Calculated properties

HfZrO4 in Cmmm, interstitial Li / r²SCAN with HSE06 band edges (remark: the carriers may be the host's own; a lower state may be missing; a further charge may be stable) / most positive stable charge: 1 e / lowest stable charge state: 0.00 e
second transition state in the aqueous cleavage of the Si-H bond of SiH(SiH3)(OH)-H (a cluster model of silicon) by F⁻, 3 further explicit waters, etchant at 1 mol/L, associative path; at this point: Si-H breaks and 2 H transfers / B3LYP-D4/C-PCM / silicon–hydrogen separation along the bond to the leaving group: 2.042 Å / magnitude of the imaginary frequency ν‡: 913 cm^-1
a regular Si-Si bond with added 2 H near the interface of SiO2 on relaxed Si0.5Ge0.5(001), 0.7 Å into the Si0.5Ge0.5 from interface 2 / HSE06 hybrid DFT (remark: one site in one model; one charge is only metastable; this method missed its lab check) / defect transition level (+1/0) above EV of Si0.5Ge0.5: -2.32 eV
monoclinic HfO2 in P21/c, Ba on Hf's site next to a vacancy of O, charge -3, spin 1/2, on the O site with 3 Hf at a mean 2.08 Å, about C1 symmetry / HSE06 hybrid DFT / summed spin population Σρ(Ba): 0.02 electrons / summed spin population Σρ(Hf): 0.64 electrons / summed spin population Σρ(O): 0.33 electrons
bare Ir(111), C atom (bonded to H and 2 C, and to Ir of the surface; one of 5 alike) of intact adsorbed aniline, coverage 0.98 per nm² / RPBE ΔSCF on r²SCAN+rVV10 geometries (remark: not checked against measurements) / core-level C 1s binding-energy shift (relative to C bonded to H and 2 C in gaseous aniline, a mean over 5 such atoms, after adding the adsorbate-free surface's work function): -0.05 eV
AlN, B at the Al position adjacent to a N-site vacancy, total magnetic moment 1 μB for q = +2 and 0 μB for q = +1 / HISS (remark: this method missed its lab check) / E(+/2+) - E_VBM: 1.99 eV / E_CBM - E(+/2+): 4.63 eV
bare α-Al2O3(0001), F atom (in F4W; bonded to W, and to Al of the surface; one of 2 alike) of the adsorbed product of the step WF5* → WF4* + F* (earlier: WF6 dissociates at its bond to F), coverage 0.73 per nm² / r²SCAN+rVV10 (remark: the product may have lower forms) / bonded F–W distance: 2.11 Å / F–Al bond length to the surface: 1.79 Å / vertical distance above the highest heavy atom of the adsorbate-free surface: 1.9 Å
a-In–Ga–Zn–O with cation ratio In:Ga:Zn = 1:3:6, Zn atom (bonded to 5 O at 2.04 to 2.25 Å), non-defective cell, melt-quench realization 6 / r2SCAN meta-GGA (remark: such values missed their lab check; a learned potential made the glass) / ⁶⁷Zn quadrupole coupling constant (C_Q): 28.2 MHz / electric-field-gradient (EFG) asymmetry η: 0.08
amorphous Si2N2O with 1.7 NH2, 3.4 OH and 3.4 NH per nm², reaction NH2* + H2O → OH* + NH3 (surface group's replacement), calculated in a cell of 1.18 square nanometers / r²SCAN+rVV10 (remark: not checked against measurements; its edge-sharing tetrahedra may be unusually reactive; one patch of a glass that a learned potential made) / energy of the separated products relative to the separated reactants: -0.29 eV / ΔE_rxn from separated reactants to products still adsorbed on the surface: -0.52 eV / energy required to desorb the gaseous product: 0.23 eV
gas-phase dissociation V(NtBu)Cl3⁺ → VCl3 + NtBu⁺ (rearranged) / ωB97M-V//ωB97X-D3(BJ) (remark: not checked against measurements; the double hybrid and the other functionals disagree; the ion is at best metastable) / energy of dissociation at 0 K: -0.26 eV
gaseous VHEt3, name: triethylhydridovanadium / binary-encounter-Bethe (BEB) theory on Hartree-Fock orbitals with an ωB97M-V threshold (remark: not checked against measurements) / kiz (Maxwellian, Te = 2 eV): 5.4e-16 m³/s / kiz (Maxwellian, Te = 3 eV): 4.1e-15 m³/s / kiz (Maxwellian, Te = 5 eV): 2.6e-14 m³/s / kiz (Maxwellian, Te = 10 eV): 1.4e-13 m³/s
amorphous InGa3Zn2O8 with an amorphous HfO2 overlayer, O atom (bonded to 1 Sn at 1.92 Å, 1 Ga at 1.92 Å and 1 In at 2.07 Å; bonded to the added Sn; 2.3 Å into the amorphous InGa3Zn2O8 from the interface) at Sn on Ga's site with added H (charge +2; 2.3 Å into the amorphous InGa3Zn2O8 from the interface) in a stack / r²SCAN ΔSCF on HSE06 geometries (remark: atoms' shifts narrowly missed their lab check; one small model of the interface; includes a wider rearrangement of the stack; atoms move off their sites) / change in the same atom's O 1s binding energy on introducing the defect: 0.42 eV
CH3CH2I adsorbed on Ru(0001) precovered with 1.3 hfac per nm², 1.59 nm² cell, hfac: hexafluoroacetylacetonate / RPBE//rev-vdW-DF2 (remark: the same calculation in rev-vdW-DF2 missed its lab check on clean surfaces) / adsorption energy (negative values indicate binding): -0.59 eV
cubic C in Fd-3m, no. 227, substitutional B adjacent to H in an interstitial position, total magnetic moment 1 μB for q = -1 and 0 μB for q = -2 / HISS (remark: the pair isn't bound at some charges; such values missed their lab check) / vertical transition energy for radiative electron capture, initial charge state -1: 0.24 eV / vertical excitation energy from the defect level to the CBM, initial charge state -2: 0.62 eV / vertical PL energy, valence band hole captured by the defect at q = -2: 5.40 eV / E_opt (vertical), hole photoionization to the valence band from charge -1: 5.78 eV
Al(111) (clean surface), ordered monolayer of the phosphonic acid C7H9O3P (R-PO(OH)2 → RPO3H* + ½ H2, R = benzyl), molecules packed at 4.84 per nm², 2 to a cell / rev-vdW-DF2 / mean number of surface anchoring bonds: 2 per molecule / average O(molecule)–Al(surface) bond distance: 1.96 Å
H-covered GaN(0001)-2×2 with N adatoms, reaction Zn(C2H5)2(g) + H* → ZnC2H5* + C2H6(g) (exchange with a surface group; the molecule's C atom bonds to the surface group's H atom, and the rest of the molecule stays on the surface) at a surface N adatom, 1.05 nm² cell / r²SCAN+rVV10 / ΔZPE‡ (transition state minus adsorbed state): -0.12 eV / zero-point energy correction to the transition-state energy relative to the separated reactants: -0.12 eV / ZPE(adsorbed state before reaction) − ZPE(separated reactants): 0.00 eV / ΔZPE of reaction (separated reactants → separated products): 0.02 eV